Calculated properties

clean β-Si3N4(0001) surface, N atom (in C8H21N2Si; bonded to 2 C and Si) of reacted SiH2(NEt2)2 (split into C8H21N2Si (on N and Si) and H (on Si)), 0.67 nm⁻² coverage; r²SCAN on r²SCAN+rVV10 geometries (remark: the surface is metastable, as it has a lower form; other products may be lower); Q_Bader of N (ground state): -1.57 e; q_Bader(N) with the core hole (hole charge included): -1.35 e; number of electrons gained by the adsorbate on core-hole formation from Bader analysis, which overestimates the charge transfer: 0.21
unpassivated silicon (100) in the p(2×2) tilted-dimer structure, N atom (bonded to 2 C and Zr, and to Si of the surface; one of 2 alike) of intact adsorbed Zr(NEtMe)4, 0.42 nm⁻² coverage; r²SCAN on r²SCAN+rVV10 geometries (remark: partly dissociated, with a bond stretched by over 18%); Q_Bader of N (ground state): -1.49 e; q_Bader(N) with the core hole (hole charge included): -1.32 e; number of electrons gained by the adsorbate on core-hole formation from Bader analysis, which overestimates the charge transfer: 0.25
NH-terminated TiN(111) (1 ML of NH on the sites of the next N layer), surface N atom (bonded to 3 Ti, and to Ti of the adsorbate; 0.1 Å above the adsorbate-free surface's top heavy atom) beside the adsorbed product of the step N-H* + Ti(OiPr)4 → N-Ti(OiPr)3* + iPrOH, 1.08 nm⁻² coverage; r²SCAN on r²SCAN+rVV10 geometries (remark: an idealized termination; the product may have lower forms); Q_Bader of N (ground state): -1.56 e